Calculated properties

formula; space group; system; functional; remark; result
gas-phase protolysis Ir(MeCp)(chd) + HI → Ir(chd)I + MeCpH; -; MeCpH: 1-methylcyclopentadiene, chd: 1,3-cyclohexadiene; transition-state theory with Eckart tunneling on PBE0-D3(BJ)//ωB97X-D3(BJ); the same calculation in ωB97M-V missed its lab check on rates; "log10(k∞/cm³ molecule⁻¹ s⁻¹) at 100 °C -23.9; log10(k∞/cm³ molecule⁻¹ s⁻¹) at 200 °C -21.8; log10(k∞/cm³ molecule⁻¹ s⁻¹) at 300 °C -20.4; log10(k∞/cm³ molecule⁻¹ s⁻¹) at 400 °C -19.5"
free pair of neutral technetium and ruthenium atoms; -; lowest electronic state found, relative to the separated-atom limit; scalar-relativistic r2SCAN; not checked against measurements; "energy relative to the separated atoms at R = 0.7 Å 913.3 eV; energy relative to the separated atoms at R = 0.8 Å 531.3 eV; energy relative to the separated atoms at R = 0.9 Å 308.2 eV"
4H-SiC; -; Ru at the Si position, most stable configuration of each charge state; hybrid DFT (HSE06); not checked against measurements; "change in defect formation energy at -1.5% volumetric strain under hydrostatic deformation, charge state +1, Fermi level at the VBM 96 meV; change in defect formation energy at +1.5% volumetric strain under hydrostatic deformation, charge state +1, Fermi level at the VBM -92 meV; ΔE_form (-2% biaxial strain, (001) plane, q = +1, EF at VBM) 306 meV; ΔE_form (+2% biaxial strain, (001) plane, q = +1, EF at VBM) -136 meV; strain-induced shift in formation energy for the lowest-energy defect orientation, uniaxial stress along [100], -1% strain, q = +1, EF = E_VBM 101 meV; strain-induced shift in formation energy for the lowest-energy defect orientation, uniaxial stress along [100], +1% strain, q = +1, EF = E_VBM -15 meV"
polar orthorhombic (Pca21) ZrO2 with Ca on 3.12% of the cation sites and compensating vacancies on 1.56% of the O sites; -; clamped to the polar phase's (001) plane at -2% biaxial strain, in its own lowest orientation, one quasi-random Zr31CaO63 cell; HSE06 on r2SCAN+rVV10 geometries; not checked against measurements; "ΔE_HOMO relative to the polar Pca2_1 film, aligned at the anions -0.05 eV; E_CBM − E_CBM(polar Pca21 film), aligned at the anions -0.05 eV"
diamond-cubic Ge; Fd-3m; interstitial Ti, net spin 2 μB at charge +2 and 3 μB at charge +1; DFT (r2SCAN); "one charge would lose its carrier to a band; such values missed their lab check"; "Franck–Condon relaxation energy in charge state +2 after a vertical transition from charge state +1 0.05 eV; Huang-Rhys parameter for charge state +2, from the relaxed geometry of charge state +1 3.9; 1D effective phonon energy ħΩ, charge +2, +2/+1 CCD 14 meV; Franck–Condon relaxation energy in charge state +1 after a vertical transition from charge state +2 0.06 eV; Huang-Rhys parameter for charge state +1, from the relaxed geometry of charge state +2 3.9; 1D effective phonon energy ħΩ, charge +1, +2/+1 CCD 14 meV"
clean w-ZnO(10-10); -; reaction Zn* + BCl3(g) → [1 B in Zn's place, with 1 Cl adsorbed]* + ZnCl2(g) at a top Zn atom (originally bonded to 3 O), 1.34 nm² surface cell; rev-vdW-DF2//r2SCAN+rVV10; not checked against measurements; ΔE_rxn of the conversion -2.95 eV
gaseous dmbd⁺; -; doublet, cation of: 2,3-dimethyl-1,3-butadiene; ωB97X-D3(BJ); -; ZPVE 3.836 eV
CH3NH2 on MnP-type RhSi(011), Si-terminated, in the b < a < c axis setting; -; -; r2SCAN+rVV10//rev-vdW-DF2; the same calculation in rev-vdW-DF2 missed its lab check on binding energies; "Gibbs adsorption energy within the harmonic approximation at 200 °C and 10 Pa -0.35 eV; Gibbs adsorption energy within the harmonic approximation at 300 °C and 10 Pa -0.11 eV; Gibbs adsorption energy within the harmonic approximation at 400 °C and 10 Pa 0.14 eV"
cleavage of hydrogen from surface-bound AlH3, with AlH2 and H both staying adsorbed, on θ-CuAl2(001) terminated by aluminum; -; -; rev-vdW-DF2; "this method missed its lab check; the saddle is mainly another motion than the bond's breaking"; "activation energy from the adsorbed reactant 0.44 eV; transition-state energy relative to the gas-phase reactant -1.53 eV"
OH- and H-passivated Si(100)-2×1 (one of each per dimer, OH lining one side of the row and H the other); -; "O atom (in a molecule with no bond to the surface; bonded to H and C; donating an H bond to O) of intact adsorbed HCOOH, adsorbate coverage of 0.85 per nm²"; r2SCAN on r2SCAN+rVV10 geometries; "at best metastable, as a reacted form is lower; less sure, as electrons probably drifted into a level that the hole pulls down"; "net Bader charge of the core-ionized oxygen atom, core-hole charge included -0.72 e; gain in QTAIM electron population of the adsorbate due to the core hole (exaggerates the charge transfer) 0.18"
the reactant complex of the gas-phase reaction HN(CH3)2 + Si(OCH3)(OSiH3)3 → CH3OH + Si(OSiH3)3(N(CH3)2); -; "singlet; second reactant: a molecular model of a methoxy group; surface modeled: silica"; ωB97X-D3(BJ); -; "r(H–N) of the scissile bond 1.01 Å; Mayer bond order of the H–N bond broken in the reaction 0.95; r(Si–O) of the scissile bond 1.63 Å; Mayer bond order of the Si–O bond broken in the reaction 1.23; r_H–O (bond formed during the reaction) 2.49 Å; MBO of the H–O bond that forms in the reaction 0.00"
w-GaN:Lu with Lu at 16.7% of cation sites; -; (0001) layer biaxially strained by -3%, one quasi-random Ga40Lu8N48 structure, one polar domain; r2SCAN+rVV10; not checked against measurements; "piezoelectric constant e33 0.60 C/m2; piezoelectric constant e31 -0.65 C/m2; piezoelectric constant e15 -0.50 C/m2; clamped-film piezoelectric coefficient e31,f -0.87 C/m2"
C vacancy near the interface of SiO2 on 4H-SiC(11-20); -; 0.8 Å into the 4H-SiC from interface 2, at a site bonded to 1 O + 3 Si; hybrid DFT (HSE06); "one site in one model; the defect moves or rebonds away from this site"; "net magnetic moment (spin only) in charge state 0 0.00 Bohr magnetons; d_min(O-Si) across the vacancy, q = 0 1.73 Å"
amorphous InGaZnO4 with one O atom replaced by N; -; charge -1, as a nitride ion, with N bonded to Ga at 1.93 Å, Ga at 1.98 Å, Zn at 1.99 Å, In at 2.19 Å; DFT (r2SCAN); a learned potential made the glass; "highest harmonic frequency from a partial Hessian of the defect atoms only 641 1/cm; atoms-in-molecules (AIM) charge on that nitrogen atom -1.56 e"
amorphous SiO2 with 4.1 OH per nm², carrying the product of O-H* + Mo(cht)(CO)3 → O-Mo(CO)3(cht·H)*; -; H2 adsorbed, 1.45 nm² supercell; ωB97M-V//r2SCAN+rVV10; "not checked against measurements; one patch of a glass that a learned potential made; the slab has a lower form"; E_ads of the molecule (negative = bound) -0.18 eV
an O vacancy with added Cl near the interface of amorphous SiO2 on amorphous InGaZnO4; -; 0.3 Å into the amorphous SiO2 from interface 1; HISS; "one site in one model; a nearby site is lower; a lower state of another sort isn't counted; not checked against measurements"; "binding energy of Cl relative to a free Cl atom (positive if bound), Fermi level at the VBM of amorphous InGaZnO4 -0.09 eV; binding energy with respect to atomic Cl (positive = exothermic binding) at EF = EV + Eg/2 of amorphous InGaZnO4 1.69 eV"